Cu (Fm-3m), ordered alloy with W on 1 of 16 Cu sites, neutral Cu15W cell of symmetry Im-3m, in tension along [110], other stresses relaxed
functional: DFT (r2SCAN)
true tensile stress (at 1% tensile strain): 1.30 GPa
true tensile stress (at 2.5% tensile strain): 2.90 GPa
true tensile stress (at 5% tensile strain): 4.41 GPa
true tensile stress (at 6.2% tensile strain): 4.65 GPa
true tensile stress (at 6.9% tensile strain): 4.70 GPa
true tensile stress (at 7.5% tensile strain): 4.67 GPa

CoFe (Pm-3m), in tension along [111], other stresses relaxed
functional: RPBE
remark: past the first instability in PBEsol
true tensile stress (at 20% tensile strain): 24.5 GPa
true tensile stress (at 22.5% tensile strain): 25.0 GPa
true tensile stress (at 25% tensile strain): 25.3 GPa
true tensile stress (at 27.5% tensile strain): 25.4 GPa
true tensile stress (at 30% tensile strain): 25.3 GPa
true tensile stress (at 32.5% tensile strain): 25.0 GPa

NbAl₃ (I4/mmm), D0₂₂, [001] uniaxial-stress tension (transverse and shear stresses zero)
functional: RPBE
true tensile stress (at 15% tensile strain): 24.9 GPa

Ru (P63/mmc), ordered alloy with Sc on 1 of 16 Ru sites, neutral Ru15Sc cell of symmetry P-6m2, in tension along [0001], other stresses relaxed
functional: DFT (PBEsol)
true tensile stress (at 13.6% tensile strain): 33.9 GPa
true tensile stress (at 15% tensile strain): 33.8 GPa
true tensile stress (at 17.5% tensile strain): 33.1 GPa

TaSi₂ (P6₂22), C40-type, [101̄0] tensile loading, transverse and shear stresses relaxed
functional: DFT (r2SCAN)
true tensile stress (at 15% tensile strain): 25.6 GPa
true tensile stress (at 17.5% tensile strain): 25.0 GPa

CdSe (P6₃mc), wurtzite, uniaxial tension along [0001], all other stress components relaxed
functional: RPBE
true tensile stress (at 1% tensile strain): 0.53 GPa
true tensile stress (at 2.5% tensile strain): 1.33 GPa
true tensile stress (at 5% tensile strain): 2.64 GPa
true tensile stress (at 7.5% tensile strain): 3.84 GPa
true tensile stress (at 10% tensile strain): 4.82 GPa
true tensile stress (at 12.5% tensile strain): 5.32 GPa

W (Im3̄m), ordered alloy with Ru substituting for 1 of 16 W atoms, neutral W₁₅Ru supercell, space group Pm-3m, uniaxial tension along [100], transverse stresses relaxed
functional: RPBE
true tensile stress (at 1% tensile strain): 3.50 GPa
true tensile stress (at 2.5% tensile strain): 8.25 GPa
true tensile stress (at 5% tensile strain): 14.9 GPa
true tensile stress (at 7.5% tensile strain): 20.0 GPa
true tensile stress (at 10% tensile strain): 23.0 GPa
true tensile stress (at 12.5% tensile strain): 23.8 GPa

ZnSe (F4̄3m), stretched along [110], otherwise unconstrained
functional: DFT (r2SCAN)
true tensile stress (at 1% tensile strain): 0.80 GPa
true tensile stress (at 2.5% tensile strain): 1.94 GPa
true tensile stress (at 5% tensile strain): 3.67 GPa
true tensile stress (at 7.5% tensile strain): 5.18 GPa
true tensile stress (at 10% tensile strain): 6.44 GPa
true tensile stress (at 12.5% tensile strain): 7.50 GPa

Ge (P63/mmc), hexagonal-diamond structure, in tension along [10-10], other stresses relaxed
functional: RPBE
true tensile stress (at 1% tensile strain): 1.08 GPa
true tensile stress (at 2.5% tensile strain): 2.62 GPa
true tensile stress (at 5% tensile strain): 5.02 GPa
true tensile stress (at 7.5% tensile strain): 6.98 GPa
true tensile stress (at 10% tensile strain): 8.47 GPa
true tensile stress (at 12.5% tensile strain): 9.64 GPa

PtAl₂ (Fm3̄m), fluorite lattice, [111] tensile loading under constant 8 GPa hydrostatic confinement, all other strains free to relax, stress and strain as increments from the hydrostatic preload
functional: DFT (r2SCAN)
true tensile stress (at 1% tensile strain): 1.39 GPa
true tensile stress (at 2.5% tensile strain): 3.22 GPa
true tensile stress (at 5% tensile strain): 6.44 GPa
true tensile stress (at 7.5% tensile strain): 9.31 GPa

CuZn (Pm3̄m), stretched along [100], otherwise unconstrained
functional: RPBE
remark: so low a stress is rough, and there may be a later peak
true tensile stress (at 1% tensile strain): 0.19 GPa
true tensile stress (at 1.38% tensile strain): 0.28 GPa
true tensile stress (at 1.75% tensile strain): 0.33 GPa
true tensile stress (at 2.1% tensile strain): 0.40 GPa
true tensile stress (at 2.5% tensile strain): 0.44 GPa
true tensile stress (at 3.1% tensile strain): 0.46 GPa

Ni₃Al (Pm3̄m), L1_2 structure, uniaxial tension along [111], all other stress components relaxed
functional: DFT (PBEsol)
remark: past the first instability in PBEsol
true tensile stress (at 27.5% tensile strain): 36.6 GPa
true tensile stress (at 30% tensile strain): 36.0 GPa

InAs (F4̄3m), tensile axis [111], superimposed isotropic tension held at 2 GPa, remaining stresses relaxed, with the hydrostatically expanded crystal as the stress and strain reference
functional: DFT (r2SCAN)
true tensile stress (at 1% tensile strain): 0.87 GPa
true tensile stress (at 2.5% tensile strain): 2.14 GPa
true tensile stress (at 5% tensile strain): 4.10 GPa
true tensile stress (at 7.5% tensile strain): 5.79 GPa
true tensile stress (at 10% tensile strain): 7.11 GPa
true tensile stress (at 12.5% tensile strain): 7.91 GPa

CuI (F4̄3m), stretched along [111], otherwise unconstrained
functional: DFT (r2SCAN)
true tensile stress (at 13.8% tensile strain): 6.95 GPa
true tensile stress (at 14.4% tensile strain): 6.93 GPa
true tensile stress (at 15% tensile strain): 2.02 GPa

Pd2Al3 (P-3m1), D513 structure, in tension along [10-10], other stresses relaxed
functional: DFT (PBEsol)
true tensile stress (at 15% tensile strain): 14.2 GPa
true tensile stress (at 17.5% tensile strain): 14.5 GPa
true tensile stress (at 20% tensile strain): 14.4 GPa
true tensile stress (at 22.5% tensile strain): 14.3 GPa
true tensile stress (at 25% tensile strain): 13.9 GPa

SnO₂ (P4₂/mnm), rutile-type, tension parallel to [001] (other stress components fully relaxed)
functional: DFT (PBEsol)
true tensile stress (at 15% tensile strain): 27.8 GPa
true tensile stress (at 17.5% tensile strain): 29.9 GPa
true tensile stress (at 20% tensile strain): 31.4 GPa

TaAl₃ (I4/mmm), D022 structure, uniaxial tension along [100] at a constant hydrostatic pressure of 8 GPa, all other stress components relaxed, stress and strain measured from the hydrostatic state
functional: DFT (r2SCAN)
true tensile stress (at 1% tensile strain): 2.52 GPa
true tensile stress (at 2.5% tensile strain): 6.27 GPa
true tensile stress (at 5% tensile strain): 12.3 GPa
true tensile stress (at 7.5% tensile strain): 17.7 GPa
true tensile stress (at 10% tensile strain): 22.2 GPa
true tensile stress (at 12.5% tensile strain): 25.7 GPa

TaC (Fm3̄m), stretched along [111], otherwise unconstrained
functional: DFT (PBEsol)
true tensile stress (at 1% tensile strain): 4.66 GPa
true tensile stress (at 2.5% tensile strain): 11.6 GPa
true tensile stress (at 5% tensile strain): 22.7 GPa
true tensile stress (at 7.5% tensile strain): 32.8 GPa
true tensile stress (at 10% tensile strain): 42.2 GPa

NiGe (Pnma), MnP-type phase, cell edges b < a < c, stretched along [100] with zero transverse and shear stresses
functional: RPBE
true tensile stress (at 27.5% tensile strain): 10.3 GPa

TiAl (P4/mmm), L1_0 structure, uniaxial strain normal to (110), lateral lattice fixed
functional: DFT (PBEsol)
true tensile stress (at 1.2% tensile strain): 2.35 GPa
true tensile stress (at 3% tensile strain): 5.54 GPa
true tensile stress (at 6% tensile strain): 9.93 GPa
true tensile stress (at 9% tensile strain): 13.3 GPa

Mo (Im3̄m), ordered alloy with Cd substituting for 1 of 16 Mo atoms, neutral Mo₁₅Cd supercell, space group Pm-3m, uniaxial tension along [100], transverse stresses relaxed
functional: DFT (r2SCAN)
true tensile stress (at 1% tensile strain): 3.17 GPa
true tensile stress (at 2.5% tensile strain): 7.57 GPa
true tensile stress (at 5% tensile strain): 13.9 GPa
true tensile stress (at 7.5% tensile strain): 18.9 GPa
true tensile stress (at 10% tensile strain): 22.4 GPa
true tensile stress (at 11.2% tensile strain): 23.1 GPa

Al3Sc (Pm-3m), L12 structure, in tension along [210], other stresses relaxed
functional: DFT (r2SCAN)
true tensile stress (at 15% tensile strain): 12.0 GPa
true tensile stress (at 17.5% tensile strain): 12.3 GPa
true tensile stress (at 18.8% tensile strain): 12.3 GPa
true tensile stress (at 20% tensile strain): 11.4 GPa

SiC (F4̄3m), one-dimensional strain normal to (110), laterally clamped
functional: DFT (PBEsol)
true tensile stress (at 1.2% tensile strain): 5.90 GPa
true tensile stress (at 3% tensile strain): 13.9 GPa
true tensile stress (at 6% tensile strain): 25.6 GPa
true tensile stress (at 9% tensile strain): 35.0 GPa
true tensile stress (at 12% tensile strain): 42.4 GPa
true tensile stress (at 15% tensile strain): 48.0 GPa